InGaZnO4 (R3m) with Ti on 11.1% of the Ga sites (1.4×10²¹ cm⁻³), crystal with Ga and Zn in separate layers, periodic array of neutral dopants, at the undoped r2SCAN lattice, no spin-orbit coupling by LAK on r²SCAN geometries (remark: not checked against measurements) => spectral weight of the unfolded band at the Fermi surface 70 %, Ti band character at EF 19 %, percentage contribution of the replaced atom to the undoped band at the Fermi level 1.9 %